{"compound": "Pr₇YNi₈Bi₈", "space_group": "No. 216", "method": "HSE06", "ΔH_f [eV/atom]": -0.82}
{"compound": "VMo₂C₂", "space_group": "No. 166", "method": "r2SCAN", "ΔH_f [eV/atom]": -0.25}
{"compound": "MnPd5", "space_group": "P-62m", "method": "r2SCAN", "ΔH_f [eV/atom]": -0.23}
{"compound": "ZrTi₂Co₃", "space_group": "No. 164", "method": "r2SCAN", "ΔH_f [eV/atom]": -0.34}